First-principles data

Calculations on oxygen vacancy with incorporated fluorine near the interface between amorphous HfO₂ and the amorphous InGa₃Zn₂O₈ beneath it (a-HfO₂ side of interface 1, d = 5.8 Å) with r2SCAN meta-GGA (remark: one site in one model; a lower structure may be missing; not checked against measurements) yield a binding energy relative to interstitial F 4.0 Å into amorphous HfO₂, bound positive, Fermi level at the amorphous InGa₃Zn₂O₈ valence band edge of 1.33 eV.